Simulation summary

Calculations on AgAl5 in P-3m1 with PET-OMat-S (machine-learned potential) yield a compression modulus of 76 GPa.